First-principles data

silicon(IV) oxide (SiO₂), thin (110)-oriented layer, about 12 Å thick, with S for the outermost O by GGA-PBE → average nearest-neighbor distance 1.650 Å, thickness t measured between outermost atomic centres 13.40 Å, nearest-neighbour separation between a substitutional atom and the host film 1.941 Å
LiMg₂Sn (010) surface (space group Cm, no. 8), 6.7 Å film by DFT-LDA → average nearest-neighbor distance 2.892 Å, film thickness t from the outermost nuclear positions 5.776 Å, shortest interatomic distance 2.789 Å
FeB-type lanthanum monosilicide (010) surface, 4.0 Å film by GGA-PBEsol → average nearest-neighbor distance 2.674 Å, film thickness t from the outermost nuclear positions 2.130 Å, shortest interatomic distance 2.362 Å
yttrium dodecaboride (YB₁₂) (space group Fm3̄m, no. 225), (001) facet, 7.5 Å film by GGA-PBE → average nearest-neighbor distance 1.754 Å, film thickness t from the outermost nuclear positions 6.014 Å, shortest interatomic distance 1.654 Å
B₈FeMn (110) surface (space group P2/m, no. 10), 7.5 Å film by GGA-PBE → average nearest-neighbor distance 1.737 Å, film thickness t from the outermost nuclear positions 6.093 Å, shortest interatomic distance 1.628 Å
CCsNS (100) surface (space group Pnma, no. 62), 11.9 Å film by r2SCAN meta-GGA → average nearest-neighbor distance 1.791 Å, film thickness t from the outermost nuclear positions 11.65 Å, shortest interatomic distance 1.184 Å
BiZn (001) surface (space group Pbca, no. 61), 4.1 Å film by DFT-LDA → average nearest-neighbor distance 2.551 Å, film thickness t from the outermost nuclear positions 2.310 Å, shortest interatomic distance 2.482 Å
Ge₂N₂O (110) surface (space group Cmc2₁, no. 36), 14.8 Å film by r2SCAN meta-GGA → average nearest-neighbor distance 1.777 Å, film thickness t from the outermost nuclear positions 13.15 Å, shortest interatomic distance 1.721 Å
MoSi₆W₂ (001) surface (space group C222, no. 21), 6.6 Å film by GGA-PBEsol → average nearest-neighbor distance 2.514 Å, film thickness t from the outermost nuclear positions 4.521 Å, shortest interatomic distance 2.441 Å
Hf₃SSe₅ (space group R3, no. 146), 2D sheet, 1 layer by r²SCAN+D3(BJ) → average nearest-neighbor distance 2.606 Å, thickness t measured between outermost atomic centres 3.131 Å, lattice parameter along the a axis 6.460 Å
ordered W₀.₅Mo₀.₅Si₂ (010) surface (space group Pmmn, no. 59), 3.9 Å film by GGA-PBE → average nearest-neighbor distance 2.511 Å, film thickness t from the outermost nuclear positions 2.470 Å, shortest interatomic distance 2.470 Å
diindium pentatelluride (In₂Te₅) (space group I4/m, no. 87), (100) facet, 4.0 Å film by GGA-PBEsol → average nearest-neighbor distance 2.823 Å, film thickness t from the outermost nuclear positions 2.997 Å, shortest interatomic distance 2.785 Å
NaCl-type lanthanum monoantimonide (001) surface, 19.4 Å film by GGA-PBEsol → average nearest-neighbor distance 3.195 Å, film thickness t from the outermost nuclear positions 16.21 Å, shortest interatomic distance 3.140 Å
rocksalt lithium chloride (110) surface (space group Fm3̄m, no. 225), 5.4 Å film by r2SCAN meta-GGA → average nearest-neighbor distance 2.493 Å, film thickness t from the outermost nuclear positions 3.638 Å, shortest interatomic distance 2.423 Å
As₃Ga₂In (100) surface (space group Imm2, no. 44), 4.1 Å film by DFT-LDA → average nearest-neighbor distance 2.420 Å, film thickness t from the outermost nuclear positions 2.568 Å, shortest interatomic distance 2.386 Å
CuSe (space group P4/nmm), sheet, 4 layers by PBE+D3(BJ) → average nearest-neighbor distance 2.426 Å, thickness t measured between outermost atomic centres 18.98 Å, mean interlayer spacing ⟨d⟩ 5.275 Å